| Formula | Space group | System | Theory | Remark | Effective mass of electrons [m_0] |
|---|---|---|---|---|---|
| AgLiCdSiS$_{4}$ | I$\bar{4}$ | - | BLYP | - | 0.25 |
| C6Cl2N2S4 | P21/c | +2.4% biaxial strain in the (001) plane | r2SCAN+D3(BJ) | - | 1.64 |
| C7H5Br2NO2 | P-1 | +2% uniaxial strain along [010] | HSE06+D3(BJ) | doubtful | 5.60 |
| potassium lanthanum tin oxide KLaSn$_{2}$O$_{6}$ | P4/mmm | - | r²SCAN | - | 0.24 |
| Hg$_{2}$Mg$_{5}$S$_{4}$Se$_{3}$ | R3m | +1.5% biaxial strain in the (11-20) plane | PBEsol | doubtful: the gap is so narrow that the bands may be inverted | 0.10 |
| W$_{2}$CrSe$_{4}$Te$_{2}$ | P3m1 | - | r2SCAN+rVV10 | - | 1.69 |
| CSe$_{2}$ (carbon diselenide) | Cmce | at 3 GPa | HSE06+D3(BJ) | - | 0.68 |
| molybdenum chloride MoCl$_{6}$ | P$\bar{3}$1m | at 2 GPa | rev-vdW-DF2 | doubtful | 0.71 |
| BAl$_{2}$N$_{2}$As | P3m1 | - | r²SCAN | - | 0.28 |
| lithium beryllium silicide Li$_{2}$BeSi | F$\bar{4}$3m | - | r²SCAN | - | 0.41 |
| SrHfGe2O6 | F-43m | on the lattice of SrHfPb2O6 | TASK | doubtful | 0.46 |
| LaCuOTe (lanthanum copper oxytelluride) | P4/nmm | - | HSE06 | - | 0.37 |
| copper indium aluminum oxide Cu$_{2}$InAlO$_{4}$ | P2/m | +1% biaxial strain in the (100) plane | PBEsol | - | 0.55 |
| hafnium tin oxide HfSnO$_{4}$ | P$\bar{3}$m1 | - | MGGAC | - | 0.47 |
| BiNbO$_{4}$ (bismuth niobate) | Cmc2$_{1}$ | -0.75% biaxial strain in the (001) plane | r²SCAN | - | 0.86 |
| lanthanum tin bromide La$_{2}$SnBr$_{2}$ | R$\bar{3}$m | - | HSE06+D3 | - | 0.35 |